Computed values

We ran SG4 on germylpotassium (KGeH₃) (P2₁/m, no. 11) and found that its conduction-band effective mass is 0.79 m₀.
When TlSnF3 (R-3) is calculated with r2SCAN+rVV10, the conduction-band effective mass is 0.83 m₀.
We ran r²SCAN on PbSnSi₂O₈ (P2/m, no. 10) and found that its conduction-band effective mass is 0.28 m₀.
When Ca2PtO4 (Pbam) is calculated with r2SCAN+rVV10, the conduction-band effective mass is 0.94 m₀.